DFT results

With hybrid DFT (HSE06), we obtain for a gallium-on-arsenic antisite next to a nitrogen-on-arsenic substitution (GaAs–NAs) in gallium(III) arsenide (GaAs) (charge +1, spin 1/2, about C1 symmetry, nucleus: As with 4 Ga at 2.44 to 2.47 Å, 4.16 Å from the atom with the most spin) (remark: the isotropic part lacks core polarization; in a test radical the isotropic part was over 25% off the all-electron value) a ⁷⁵As principal hyperfine coupling constant of smallest magnitude of -0.49 MHz, a principal HFCC A(⁷⁵As), intermediate in magnitude of -3.72 MHz and a ⁷⁵As A-tensor principal value A$_{3}$ (ordered by increasing magnitude) of 50.7 MHz.